Computed values

Compound & Space group & Method & Mean density of states in a window of roughly ±0.4 eV centred on E$_{F}$ [states/eV per atom] \\
\hline
ordered Mo$_{0.5}$W$_{0.5}$V$_{4}$ & P$\bar{1}$, #2 & SG4 & 1.349 \\
CsCl-type RuV & - & LDA (VWN) & 1.669 \\